Calculated properties

compound; space group; functional; result
Li2TlAsS4; I-42m, #121; r2SCAN shifted to the HSE06 gap; "n(E ⊥ c) at 589 nm 2.55; RI at 589 nm (along c) 2.48"
NH4AuWSe4; I-4; r2SCAN+rVV10 shifted to the HSE06 gap; "n(E ⊥ c) at 589 nm 4.41; RI at 589 nm (along c) 4.29"
Pb2OBrF; Cmme, #67; r2SCAN shifted to the HSE06 gap; "refractive index at 589 nm for light polarized along a 2.30; refractive index n along [010] at λ = 589 nm 2.25; RI at 589 nm (along c) 2.26"
Ag2ScAlTe4; I-4; r2SCAN+rVV10 shifted to the HSE06 gap; "n(E ⊥ c) at 589 nm 3.09; RI at 589 nm (along c) 3.12"
Hg2CdO2(SO4); P-1; r2SCAN shifted to the HSE06 gap; "n(589 nm) at 27° from c 1.82; refractive index n for 589 nm light polarised nearly perpendicular to (010) 1.92; refractive index at 589 nm for light polarized along a 2.03"
Nb3Sb(PO4)6; R3; r2SCAN shifted to the HSE06 gap; "n(E ⊥ c) at 589 nm 1.94; RI at 589 nm (along c) 1.92"
RbSm2CuS4; Cmcm; r2SCAN shifted to the HSE06 gap; "refractive index at 589 nm for light polarized along a 2.55; refractive index n along [010] at λ = 589 nm 2.44; RI at 589 nm (along c) 2.63"
FrH2Cl3; C2/c, #15; r2SCAN+rVV10 shifted to the HSE06 gap; "refractive index at 589 nm approximately along c* 1.61; refractive index n along [010] at λ = 589 nm 1.72; real part of the refractive index at 589 nm with the electric field 5° off the a axis 1.76"
V3OF11; P2_1, #4; r2SCAN+U+rVV10 shifted to the HSE06 gap; "refractive index n along [010] at λ = 589 nm 1.75; refractive index at 589 nm for light polarized along a 1.76; refractive index at 589 nm normal to the ab plane 1.89"
Ag2AsOF5; Imm2, #44; r2SCAN shifted to the HSE06 gap; "refractive index at 589 nm for light polarized along a 1.53; refractive index n along [010] at λ = 589 nm 1.57; RI at 589 nm (along c) 1.57"
C13H11NO4; P-1, #2; r2SCAN+rVV10 shifted to the HSE06 gap; "real part of the refractive index at 589 nm with the electric field 54° off the a axis 1.54; refractive index at 589 nm for light polarized at 45° to b 1.86; real part of the refractive index at 589 nm with the electric field 44° off the a axis 2.61"
CaPbLa2O6; R3, #146; r2SCAN shifted to the HSE06 gap; "n(E ⊥ c) at 589 nm 2.12; RI at 589 nm (along c) 2.06"
SrPbGeO4; P2_12_12_1, #19; r2SCAN shifted to the HSE06 gap+SOC; "refractive index at 589 nm for light polarized along a 2.04; refractive index n along [010] at λ = 589 nm 2.04; RI at 589 nm (along c) 2.06"
LaBiCu2O2S2; P4mm, #99; r2SCAN shifted to the HSE06 gap; "n(E ⊥ c) at 589 nm 3.01; RI at 589 nm (along c) 3.05"
Tl3La2HoTe6; C2/m, #12; r2SCAN+rVV10 shifted to the HSE06 gap; "refractive index n along [010] at λ = 589 nm 3.37; real part of the refractive index at 589 nm with the electric field 20° off the a axis 3.37; n(589 nm) at 38° from c 3.38"
C18H13BrN2O; P-1; r2SCAN+rVV10 shifted to the HSE06 gap; "refractive index at 589 nm for light polarized at 53° to b 1.71; n(589 nm) at 33° from c 1.99; real part of the refractive index at 589 nm with the electric field 36° off the a axis 2.10"